Calculated properties

adsorbate-free In2O3(111) in the bixbyite structure, surface In atom (bonded to 4 O, and to F of the adsorbate; 1.0 Å below the adsorbate-free surface's top heavy atom) beside reacted F2 (split into 2 × F (on In)), surface coverage 0.56 nm⁻²
functional: HSE06 ΔSCF on r2SCAN+rVV10 geometries
remark: its lab check passed, but had no case like this; its calibration, in a metal, may not carry over; other products may be lower
In 3d5/2 core ionization energy (relative to the vacuum level of the surface with no adsorbate, calibrated using one experimental peak): 450.32 eV